DFT results

Within r2SCAN meta-GGA, PaBO4 [I4_1/amd, no. 141] is found to have a volumetric mass density of 7.73 g/cm³, an E_compound − E_competing phases of 12 meV atom⁻¹ and a cohesive energy per atom of 7.28 eV per atom.
GeIrSe [P2_1/c, no. 14] was studied in r2SCAN+rVV10, where its volumetric mass density equals 10.61 g/cm³, its E_compound − E_competing phases equals -48 meV atom⁻¹ and its cohesive energy per atom equals 5.29 eV per atom.
Within r2SCAN+rVV10, tetragonal GeS2 [I-42d, no. 122] is found to have a volumetric mass density of 3.25 g/cm³ and a cohesive energy per atom of 3.80 eV per atom. Experiment gives GeS2 (phase not stated) a density of 3.01 g/cm³ and a cohesive energy of 3.63 eV per atom (heats of formation).
Within r2SCAN meta-GGA, cobalt aluminum silicide (Co2AlSi2) [P-3m1, no. 164] is found to have a volumetric mass density of 5.55 g/cm³, an E_compound − E_competing phases of 31 meV atom⁻¹, a cohesive energy per atom of 4.93 eV per atom and a Fermi-level density of states of 0.28 per eV per atom.
Within r2SCAN meta-GGA, terbium beryllium iodide (Tb6BeI12) [R-3, no. 148] is found to have a volumetric mass density of 5.53 g/cm³ and an E_compound − E_competing phases of 25 meV atom⁻¹.
Within r2SCAN meta-GGA, barium palladium sulfide (Ba3Pd2S) [Cmmm, no. 65] is found to have a volumetric mass density of 5.64 g/cm³, a cohesive energy per atom of 4.03 eV per atom and a Fermi-level density of states of 0.17 per eV per atom.
Within r2SCAN+rVV10, Pb3GeTe4 [I-43m, no. 217] is found to have a volumetric mass density of 7.46 g/cm³, an E_compound − E_competing phases of 38 meV atom⁻¹ and a cohesive energy per atom of 3.25 eV per atom.
Within r2SCAN meta-GGA, Sc4Ru2ZnAl [P4/mmm] is found to have a volumetric mass density of 5.65 g/cm³, an E_compound − E_competing phases of 53 meV atom⁻¹, a cohesive energy per atom of 4.76 eV per atom and a Fermi-level density of states of 0.56 per eV per atom.